{"compound": "BiLu2Ca7LiS4F16", "space_group": "I4mm, #107", "method": "HSE06 hybrid DFT", "calculated least direct gap [eV]": 1.06}
{"compound": "GeSe", "space_group": "P63mc, #186", "method": "r²SCAN+rVV10", "density [g/cm³]": 4.99, "energy above competing phases [meV/atom]": 70, "cohesive energy [eV/atom]": 3.55, "states at Fermi level [per eV per atom]": 0.07, "measured": "GeSe (Pnma): cohesive energy = 642 kJ/mol (heats of formation); GeSe (orthorhombic, Pnma): density = 5.6 g/cm³ (298 K)"}
{"compound": "Cu2ZnO4 (copper zinc oxide)", "space_group": "I41/amd, #141", "method": "strained cells' levels (r²SCAN, without spin-orbit coupling)", "electrons' deformation potential [eV]": 2.1}
{"compound": "NiTa2O6 (nickel tantalum oxide)", "space_group": "Pbcn, #60", "method": "r²SCAN+U", "lowest optical vibration at Γ [cm⁻¹]": 63}
{"compound": "Li19Cu2Zn3Si8 (lithium copper zinc silicide)", "space_group": "P-4, #81", "method": "r2SCAN meta-GGA", "formation energy [eV per atom]": -0.3}
{"compound": "SrTa3O8", "space_group": "Cmmm", "method": "r2SCAN meta-GGA", "density [g/cm³]": 8.18, "energy above competing phases [meV/atom]": 79, "cohesive energy [eV/atom]": 7.15, "states at Fermi level [per eV per atom]": 0.18}
{"compound": "rock-salt YN", "space_group": "Fm-3m", "method": "r2SCAN meta-GGA", "strongest infrared line [cm⁻¹]": 192, "strength of the strongest infrared line [km/mol per formula unit]": 4450, "strength per volume of all the infrared lines [km/mol per Å³]": 151.68, "share of the strongest infrared line in the strength of all [%]": 100, "highest vibration at Γ, without the longitudinal shift [cm⁻¹]": 192}
{"compound": "Bi2SnZnCs4Te2", "space_group": "C2/m, #12", "method": "Boltzmann equation in r²SCAN", "share of the lattice thermal conductivity that is tunnelling between modes at 300 K by the Boltzmann equation in r2SCAN [%]": 20.21, "ratio of the best direction's lattice thermal conductivity to the worst's at 300 K by the Boltzmann equation in r2SCAN": 2.97, "lattice thermal conductivity in its worst direction at 300 K by the Boltzmann equation in r2SCAN [W/(m K)]": 0.22, "mean width of the phonons, as a share of their frequency, at 300 K by the Boltzmann equation in r2SCAN [%]": 4.45, "mean lattice thermal conductivity in r2SCAN at 300 K [W/(m K)]": 0.38}
{"compound": "Na2PtH4", "space_group": "I4/mmm", "method": "HSE06 hybrid DFT", "calculated least direct gap [eV]": 3.23}
{"compound": "CsZnPbSb (cesium zinc lead antimonide)", "space_group": "I4/mmm, #139", "method": "r²SCAN+rVV10", "net magnetic moment [μB per atom]": 0.0}
{"compound": "Sn2Be3P4Se", "space_group": "P1, #1", "method": "HSE06 with spin-orbit coupling where it matters, over all directions", "mean electron effective mass [electron masses]": 0.42}
{"compound": "Mg7K7H8F13", "space_group": "P-4m2, #115", "method": "r2SCAN meta-GGA", "density [g/cm³]": 2.63, "energy above competing phases [meV/atom]": 17, "cohesive energy [eV/atom]": 3.71}